a-InZnO (In:Zn = 1:3), Zn atom (bonded to 4 O; 3.19 Å from the defect) at interstitial H (charge -1; as H on metal; nearest metals In at 1.8 Å, Zn at 2.5 Å, Zn at 2.6 Å, Zn at 2.7 Å and Zn at 3.2 Å); r2SCAN (remark: such values missed their lab check; a learned potential made the glass; usually not the lowest form at this charge); nuclear quadrupole coupling constant C_Q of ⁶⁷Zn -24.2 MHz; EFG asymmetry parameter η 0.64
(100) facet of LiF, ligand transfer F* + SiCl4 → Cl* + SiFCl3, which hands Cl to a top Li atom (originally bonded to 5 F), surface area of 1.18 nm² per cell; HSE06-D3(BJ)//r2SCAN+rVV10 (remark: not checked against measurements); adsorption energy of the unreacted molecule (negative = exothermic) -0.65 eV; reaction energy at infinite separation of both reactants and products -0.34 eV; reaction energy to the adsorbed products, referenced to the separated reactants, excluding desorption -0.90 eV; ΔE_des of the gaseous product 0.56 eV
H2 adsorbed on Rh(211) precovered with 2.2 (MeCp) per nm², 1.78 nm² cell; rev-vdW-DF2 (remark: an adsorbed state may be short-lived; it may split as it lands); nearest surface Rh distance from adsorbate H 1.70 angstrom; H–H bond length in the adsorbate 0.91 angstrom
α-cristobalite SiO2(101) with 4.9 single silanols per nm², band of the antisymmetric Mo-Cl stretch of Cl bonded to Mo (mixed with the skeletal bend at Mo bonded to two Cl, N and two O; one mode per cell) at the reacting site after the step O-MoOCl3* + NH3 → O-MoOCl2(NH2)* + HCl (earlier: MoOCl4 binds at O-H and loses Cl as HCl), 1.6 nm² cell; rev-vdW-DF2 (remark: such values missed their lab check in r2SCAN+rVV10; the product may have lower forms; less sure, as it couples to atoms that were held); ν̃_harm 297 cm^-1